DFT results

Calculations on orthorhombic Li3Mg2NbO6 [Fddd] with r2SCAN yield a calculated density of 3.88 g/cm3, an E_compound − E_competing phases of -2 meV atom⁻¹ and an atomisation energy per atom of 5.38 eV per atom.
With r2SCAN, we obtain for bixbyite Al2O3 [Ia-3] a calculated density of 3.86 g/cm3, an E_compound − E_competing phases of 40 meV atom⁻¹ and an atomisation energy per atom of 6.41 eV per atom. Experimentally, Al2O3 (phase not stated) has a density of 3.98 g/cm³ (single crystal, whisker) and a cohesive energy of 3081.9 kJ/mol (atomization enthalpy from thermochemical formation enthalpies).
With r2SCAN, we obtain for rhombohedral ordered Sc0.2Al0.8N [R3m] a calculated density of 3.44 g/cm3, an E_compound − E_competing phases of 83 meV atom⁻¹ and an atomisation energy per atom of 5.90 eV per atom.
Calculations on monoclinic Hf2O9PtSr3 [P21/c] with r2SCAN yield a calculated density of 8.05 g/cm3, an E_compound − E_competing phases of -2 meV atom⁻¹ and an atomisation energy per atom of 6.31 eV per atom.
Calculations on tetragonal BaGe2Sc2 [I4/mmm] with r²SCAN+rVV10 yield a calculated density of 4.53 g/cm3, an E_compound − E_competing phases of 94 meV atom⁻¹, an atomisation energy per atom of 4.52 eV per atom and an electronic DOS g(E_F) of 0.04 per eV per atom.
Calculations on tetragonal O6Rh2W [I4/m] with r2SCAN yield a calculated density of 6.69 g/cm3, an E_compound − E_competing phases of 83 meV atom⁻¹ and an atomisation energy per atom of 5.43 eV per atom.
Calculations on hexagonal O7P2Si [P63/m] with r²SCAN+rVV10 yield a calculated density of 2.93 g/cm3, an E_compound − E_competing phases of 12 meV atom⁻¹ and an atomisation energy per atom of 5.73 eV per atom. Measurements on O7P2Si (AIII, monoclinic, P21/c) find a density of 3.046 g/cm³ (single crystal, X-ray density, X-ray diffraction).
With r2SCAN, we obtain for tetragonal IrKO4 [I41/a] a calculated density of 4.81 g/cm3, an E_compound − E_competing phases of 102 meV atom⁻¹ and an atomisation energy per atom of 4.15 eV per atom.